Calculated properties

Tc + Au system (two neutral atoms in free space), classical trajectories on the repulsive branch of the lowest potential curve found, Au impinging on stationary Tc, laboratory impact energy | scalar-relativistic r²SCAN (remark: not checked against measurements) | nuclear stopping cross section per target atom at a projectile energy of 301 eV 693 eV Å² | nuclear stopping cross section per target atom at a projectile energy of 904 eV 1370 eV Å² | nuclear stopping cross section per target atom at a projectile energy of 3012 eV 2710 eV Å² | nuclear stopping cross section per target atom at a projectile energy of 9035 eV 4580 eV Å²
Ag + Au system (two neutral atoms in free space), classical trajectories on the repulsive branch of the lowest potential curve found, Ag impinging on stationary Au, laboratory impact energy | scalar-relativistic r²SCAN (remark: not checked against measurements) | nuclear stopping cross section per target atom at a projectile energy of 155 eV 395 eV Å² | nuclear stopping cross section per target atom at a projectile energy of 464 eV 777 eV Å² | nuclear stopping cross section per target atom at a projectile energy of 1548 eV 1490 eV Å² | nuclear stopping cross section per target atom at a projectile energy of 4643 eV 2530 eV Å²
Ar + Mn system (two neutral atoms in free space), classical trajectories on the repulsive branch of the lowest potential curve found, Mn impinging on stationary Ar, laboratory impact energy | scalar-relativistic r²SCAN (remark: not checked against measurements) | nuclear stopping cross section per target atom at a projectile energy of 238 eV 372 eV Å² | nuclear stopping cross section per target atom at a projectile energy of 713 eV 641 eV Å² | nuclear stopping cross section per target atom at a projectile energy of 2375 eV 1100 eV Å² | nuclear stopping cross section per target atom at a projectile energy of 7126 eV 1530 eV Å²
K + Rb system (two neutral atoms in free space), classical trajectories on the repulsive branch of the lowest potential curve found, Rb impinging on stationary K, laboratory impact energy | scalar-relativistic r²SCAN (remark: not checked against measurements) | nuclear stopping cross section per target atom at a projectile energy of 319 eV 629 eV Å² | nuclear stopping cross section per target atom at a projectile energy of 956 eV 1060 eV Å² | nuclear stopping cross section per target atom at a projectile energy of 3186 eV 1670 eV Å² | nuclear stopping cross section per target atom at a projectile energy of 9558 eV 2410 eV Å²
F + Ir system (two neutral atoms in free space), classical trajectories on the repulsive branch of the lowest potential curve found, F impinging on stationary Ir, laboratory impact energy | scalar-relativistic r²SCAN (remark: not checked against measurements) | nuclear stopping cross section per target atom at a projectile energy of 110 eV 54.1 eV Å² | nuclear stopping cross section per target atom at a projectile energy of 330 eV 101 eV Å² | nuclear stopping cross section per target atom at a projectile energy of 1099 eV 180 eV Å² | nuclear stopping cross section per target atom at a projectile energy of 3297 eV 268 eV Å²
Nb + Os system (two neutral atoms in free space), classical trajectories on the repulsive branch of the lowest potential curve found, Nb impinging on stationary Os, laboratory impact energy | scalar-relativistic r²SCAN (remark: not checked against measurements) | nuclear stopping cross section per target atom at a projectile energy of 149 eV 308 eV Å² | nuclear stopping cross section per target atom at a projectile energy of 447 eV 636 eV Å² | nuclear stopping cross section per target atom at a projectile energy of 1488 eV 1270 eV Å² | nuclear stopping cross section per target atom at a projectile energy of 4465 eV 2130 eV Å²
Al + Fe system (two neutral atoms in free space), classical trajectories on the repulsive branch of the lowest potential curve found, Fe impinging on stationary Al, laboratory impact energy | scalar-relativistic r²SCAN (remark: not checked against measurements) | nuclear stopping cross section per target atom at a projectile energy of 307 eV 387 eV Å² | nuclear stopping cross section per target atom at a projectile energy of 921 eV 689 eV Å² | nuclear stopping cross section per target atom at a projectile energy of 3070 eV 1080 eV Å² | nuclear stopping cross section per target atom at a projectile energy of 9209 eV 1470 eV Å²
Zr + Ru system (two neutral atoms in free space), classical trajectories on the repulsive branch of the lowest potential curve found, Zr impinging on stationary Ru, laboratory impact energy | scalar-relativistic r²SCAN (remark: not checked against measurements) | nuclear stopping cross section per target atom at a projectile energy of 190 eV 413 eV Å² | nuclear stopping cross section per target atom at a projectile energy of 571 eV 844 eV Å² | nuclear stopping cross section per target atom at a projectile energy of 1903 eV 1650 eV Å² | nuclear stopping cross section per target atom at a projectile energy of 5708 eV 2610 eV Å²
Cr + Re system (two neutral atoms in free space), classical trajectories on the repulsive branch of the lowest potential curve found, Re impinging on stationary Cr, laboratory impact energy | scalar-relativistic r²SCAN (remark: not checked against measurements) | nuclear stopping cross section per target atom at a projectile energy of 458 eV 600 eV Å² | nuclear stopping cross section per target atom at a projectile energy of 1374 eV 1210 eV Å² | nuclear stopping cross section per target atom at a projectile energy of 4581 eV 2370 eV Å² | nuclear stopping cross section per target atom at a projectile energy of 13744 eV 3920 eV Å²
B + Mn system (two neutral atoms in free space), classical trajectories on the repulsive branch of the lowest potential curve found, B impinging on stationary Mn, laboratory impact energy | scalar-relativistic r²SCAN (remark: not checked against measurements) | nuclear stopping cross section per target atom at a projectile energy of 120 eV 57.8 eV Å² | nuclear stopping cross section per target atom at a projectile energy of 359 eV 97.9 eV Å² | nuclear stopping cross section per target atom at a projectile energy of 1197 eV 141 eV Å² | nuclear stopping cross section per target atom at a projectile energy of 3590 eV 169 eV Å²
Be + P system (two neutral atoms in free space), classical trajectories on the repulsive branch of the lowest potential curve found, P impinging on stationary Be, laboratory impact energy | scalar-relativistic r²SCAN (remark: not checked against measurements) | nuclear stopping cross section per target atom at a projectile energy of 444 eV 251 eV Å² | nuclear stopping cross section per target atom at a projectile energy of 1331 eV 359 eV Å² | nuclear stopping cross section per target atom at a projectile energy of 4437 eV 464 eV Å² | nuclear stopping cross section per target atom at a projectile energy of 13311 eV 451 eV Å²
an isolated pair of neutral He and Ag atoms, lowest electronic state found, classical scattering by the repulsive part of the potential, He striking Ag at rest, by laboratory energy | scalar-relativistic r²SCAN (remark: not checked against measurements) | nuclear stopping cross section per target atom at a projectile energy of 104 eV 11.2 eV Å² | nuclear stopping cross section per target atom at a projectile energy of 311 eV 17.3 eV Å² | nuclear stopping cross section per target atom at a projectile energy of 1037 eV 24.4 eV Å² | nuclear stopping cross section per target atom at a projectile energy of 3111 eV 26.6 eV Å²
Ca + Hf system (two neutral atoms in free space), classical trajectories on the repulsive branch of the lowest potential curve found, Ca impinging on stationary Hf, laboratory impact energy | scalar-relativistic r²SCAN (remark: not checked against measurements) | nuclear stopping cross section per target atom at a projectile energy of 122 eV 156 eV Å² | nuclear stopping cross section per target atom at a projectile energy of 367 eV 288 eV Å² | nuclear stopping cross section per target atom at a projectile energy of 1225 eV 522 eV Å² | nuclear stopping cross section per target atom at a projectile energy of 3674 eV 821 eV Å²
He + O system (two neutral atoms in free space), classical trajectories on the repulsive branch of the lowest potential curve found, O impinging on stationary He, laboratory impact energy | scalar-relativistic r²SCAN (remark: not checked against measurements) | nuclear stopping cross section per target atom at a projectile energy of 500 eV 87.2 eV Å² | nuclear stopping cross section per target atom at a projectile energy of 1499 eV 124 eV Å² | nuclear stopping cross section per target atom at a projectile energy of 4997 eV 133 eV Å² | nuclear stopping cross section per target atom at a projectile energy of 14991 eV 102 eV Å²
Sn + Ba system (two neutral atoms in free space), classical trajectories on the repulsive branch of the lowest potential curve found, Sn impinging on stationary Ba, laboratory impact energy | scalar-relativistic r²SCAN (remark: not checked against measurements) | nuclear stopping cross section per target atom at a projectile energy of 186 eV 566 eV Å² | nuclear stopping cross section per target atom at a projectile energy of 559 eV 1060 eV Å² | nuclear stopping cross section per target atom at a projectile energy of 1864 eV 1970 eV Å² | nuclear stopping cross section per target atom at a projectile energy of 5593 eV 3150 eV Å²
Ag + Pt system (two neutral atoms in free space), classical trajectories on the repulsive branch of the lowest potential curve found, Ag impinging on stationary Pt, laboratory impact energy | scalar-relativistic r²SCAN (remark: not checked against measurements) | nuclear stopping cross section per target atom at a projectile energy of 155 eV 385 eV Å² | nuclear stopping cross section per target atom at a projectile energy of 466 eV 761 eV Å² | nuclear stopping cross section per target atom at a projectile energy of 1553 eV 1480 eV Å² | nuclear stopping cross section per target atom at a projectile energy of 4659 eV 2520 eV Å²